LAK ΔSCF on r2SCAN geometries predicts that an O atom (neighbours Ga at 1.89 Å (which has 5 O), In at 2.17 Å (6 O), In at 2.24 Å (6 O), In at 2.36 Å (6 O)) in amorphous phase of InGaZnO4 (3 K/ps quench) (defect-free quenched configuration #4) (remark: not checked against measurements; a learned potential made the glass) has an E_B(O 1s) − ⟨E_B(O 1s, defect-free film)⟩ of 0.07 eV.
ωB97M-V//ωB97X-D3(BJ) gives the gas-phase dissociation PHBr⁻ → PBr + H⁻ (remark: not checked against measurements) a ΔE of dissociation at 0 K of 3.91 eV.
ωB97M-V/C-PCM//B3LYP-D4 with no outer waters and a literature proton hydration energy predicts that the loss of H⁺ from the neutral complex [GeCl2(OH)2(H2O)] to give [GeCl2(OH)3]⁻ in water (remark: the same calculation in ωB97M-V/SMD missed its lab check) has a −log₁₀ K_a (T = 25 °C) of -5.9.
rev-vdW-DF2 predicts that CCO on O-precovered Mo(110) (10.7 O/nm²) (A = 1.12 nm²) (remark: the layer has a lower arrangement that the search missed) has a shortest interfacial C–Mo bond, adsorbate C to surface Mo of 2.15 Å, an internal C-C bond length of the adsorbate of 1.33 Å and a C–O bond length in the adsorbate of 1.16 Å.
r2SCAN on r2SCAN+rVV10 geometries predicts that intact adsorbed MoCl5 on Ru(0001), with a quarter layer of O in hcp hollows (2×2) (coverage 0.99 per nm²) (remark: at best metastable, as a reacted form is lower) has a work function after adsorption of 6.36 eV.
HSE06-D3(BJ)//r2SCAN+rVV10 gives the etch step Cl2(g) → Cl (on a further Ge) + Cl (on a further Si), with the surface's Si-Ge parted (the first reaction of Cl2 near the Si-Ge dimer bond of (*Ge)2(*GeH)SiH) on Si0.5Ge0.5(100)-(2×1), with one H on each dimer atom (at a site where one Ge atom starts bonded to H at 1.54, Si at 2.40, Si at 2.41, Si at 2.44 Å, 1.22 nm² cell) (remark: not checked against measurements; one random arrangement of the alloy) an energy of adsorption before the reaction step (negative if bound) of -0.24 eV and a ΔE from the separated reactants to the product of -3.27 eV.
optB88-vdW//r2SCAN+rVV10 predicts that the reaction CHO2* → H* + CO2 at a full inhibitor layer of HCOOH (bound by HCOOH → CHO2* + ½ H2; 5.6 per nm²) on bare TiN(100) (1.78 nm² cell) (remark: r2SCAN+rVV10 missed its lab check on layers' densities and losses) has a reaction energy with products adsorbed of 2.04 eV, a reaction energy after desorption of the gaseous product of 2.79 eV and a byproduct desorption energy, E_des of 0.75 eV.
r2SCAN+rVV10 predicts that t-phase (P42/nmc) Hf0.5Zr0.5O2 with Al and Y dopants on 6.25% and 6.25% of the cation sites and compensating vacancies on 3.12% of the O sublattice (zero external stress, random alloy modelled by one Hf14Zr14Al2Y2O62 SQS) (remark: not checked against measurements; the tetragonal cell is distorted, and is tetragonal only on average) has a ⟨ε_∞⟩ of 4.70.
DFT (LDA) gives polar orthorhombic (Pca21) ZrO2 with Er on 6.25% of the cation sites and compensating vacancies on 1.56% of the O sites ((001) film at 0% biaxial strain, one quasi-random Zr30Er2O63 cell) (remark: not checked against measurements; 4f levels left out) a calculated energy gap (counting any defect levels) of 3.31 eV.
transition-state theory on r2SCAN+rVV10 predicts that HCOOH adsorbed on amorphous SiO2 with 4.1 OH per 100 Å² of surface (1.45 nm² periodic slab, gas held at 10 Pa) (remark: not checked against measurements; one patch of a glass that a learned potential made; the slab has a lower form) has a base-10 logarithm of the equilibrium fractional coverage of the intact adsorbate at 250 °C, without reactions of -5.0.
r2SCAN + defect scattering theory predicts that a Ni self-interstitial (Ni_i) in Al3Ni2 [P-3m1] (remark: not checked against measurements) has a direction-averaged residual resistivity per atomic percent in the dilute limit of 9.27 μΩ cm per at.%, a dilute-limit defect resistivity per at.% for current along a of 8.57 μΩ cm per at.% and a specific residual resistivity along the c axis (dilute limit) of 10.7 μΩ cm per at.%.
r2SCAN+rVV10 predicts that the etch step SF6(g) → F (on 2 Cu) + F (on 3 Cu) + SF4 (on 1 Cu), where the SF4 is held only through its F, with no bond from its S to the surface (SF6 breaking its S-F bond) on bare Cu(111) (0.88 nm² cell) has a ZPVE correction to the adsorption energy before reaction of 0 eV and a ΔZPE of reaction (separated reactants → product) of -0.17 eV.